Computed values

ωB97X-D3(BJ) predicts that the product complex of the gas-phase ligand exchange Ti(N(CH3)2)4 + AlH(CH3)2 → TiH(N(CH3)2)3 + Al(N(CH3)2)(CH3)2 (singlet) has an entropy difference ΔS vs. free reactants (298 K, 1 bar) of -233.1 J/(mol K), a d(N–Al) of the additional bond between the reactants of 1.95 Å, a Mayer bond order of the extra nitrogen–aluminum bond connecting the two reactant fragments of 0.56 and a net charge of the first reactant fragment from Hirshfeld population analysis of 0.17 e.

ωB97X-D3(BJ) gives the association complex formed by Ir(CH2CHCH2)(CO)3 and AlH3 in the gas phase before they exchange ligands to yield IrH(CO)3 and AlH2(CH2CHCH2) (singlet) an entropy difference ΔS vs. free reactants (298 K, 1 bar) of -157.5 J/(mol K), a d(Ir–Al) of the additional bond between the reactants of 2.76 Å, a Mayer bond order of the extra iridium–aluminum bond connecting the two reactant fragments of 0.25 and a net charge of the first reactant fragment from Hirshfeld population analysis of 0.40 e.